Computed values

P63/mmc Hf(10-11) on F-43m ZnSe(110); r2SCAN+rVV10; shortest distance across: 2.69 Å; interface dipole: -0.01 eV
Pd$_{2}$B(010) on RuSb$_{2}$(101); r2SCAN+rVV10; shortest distance across: 2.09 Å; interface dipole: 0.00 eV
Ta$_{2}$N(10-10) on ferroelectric orthorhombic HfO$_{2}$(100); r2SCAN+rVV10; shortest distance across: 2.08 Å; interface dipole: -0.33 eV
TaB(010) on ZnTe(110); r2SCAN+rVV10; shortest distance across: 2.58 Å; interface dipole: 0.27 eV
Aem2 Ta3S2(010) on Pnma BaH2(100); r2SCAN+rVV10; shortest distance across: 1.81 Å; interface dipole: 0.55 eV
NiSb(10-11) on SrZn$_{2}$As$_{2}$(0001); r2SCAN+rVV10; shortest distance across: 2.32 Å; interface dipole: -0.02 eV
TaP(101) on MnO(100); r2SCAN+rVV10; shortest distance across: 2.03 Å; interface dipole: 1.52 eV
YbHg(111) on BaMg$_{2}$As$_{2}$(0001); r2SCAN+rVV10; shortest distance across: 2.79 Å; interface dipole: -0.35 eV
tetragonal YSi$_{2}$(103) on Te$_{2}$O$_{5}$(100); r2SCAN+rVV10; shortest distance across: 1.64 Å; interface dipole: -2.01 eV
TbHg(110) on CaF$_{2}$(110); r2SCAN+rVV10; shortest distance across: 2.43 Å; interface dipole: 2.79 eV
NiSi(001) on ScTaO$_{4}$(010); r2SCAN+rVV10; shortest distance across: 1.78 Å; interface dipole: 1.87 eV
ZrSi$_{2}$(010) on BaF$_{2}$(111); r2SCAN+rVV10; shortest distance across: 2.13 Å; interface dipole: 2.17 eV
IrO$_{2}$(100) on Cu$_{3}$VS$_{4}$(110); r2SCAN+rVV10; shortest distance across: 1.91 Å; interface dipole: 1.57 eV
LuPd(111) on K$_{2}$SiF$_{6}$(111); r2SCAN+rVV10; shortest distance across: 2.77 Å; interface dipole: 1.53 eV
P42/mnm IrO2(100) on Pnma CaSnO3(100); r2SCAN+rVV10; shortest distance across: 1.92 Å; interface dipole: 1.62 eV
Sb(0001) on monoclinic HfZrO$_{4}$(001) [ferroelectric hafnia (100)]; r2SCAN+rVV10; shortest distance across: 3.08 Å; interface dipole: -0.48 eV
Ir(111) on GaGeTe(0001); r2SCAN+rVV10; shortest distance across: 2.63 Å; interface dipole: 1.35 eV
CuAl(001) on FeAs$_{2}$(101); r2SCAN+rVV10; shortest distance across: 2.32 Å; interface dipole: -0.45 eV
PtSe$_{2}$(0001) on Sc$_{2}$O$_{3}$(110); r2SCAN+rVV10; shortest distance across: 2.84 Å; interface dipole: 0.39 eV
Ti$_{2}$AlC(0001) on ZnSnP$_{2}$(110); r2SCAN+rVV10; shortest distance across: 2.46 Å; interface dipole: 0.19 eV
Cr(110) on In$_{2}$O$_{3}$(110); r2SCAN+rVV10; shortest distance across: 1.87 Å; interface dipole: 0.71 eV
C2/m CoGe(100) on P-31m SrSb2O6(10-11); r2SCAN+rVV10; shortest distance across: 1.79 Å; interface dipole: 0.07 eV
PtSb(10-11) on MgF$_{2}$(110); r2SCAN+rVV10; shortest distance across: 2.89 Å; interface dipole: -0.57 eV
I4/mcm Ta5Si3(101) on C2/c Ta2O5(100); r2SCAN+rVV10; shortest distance across: 2.06 Å; interface dipole: -1.04 eV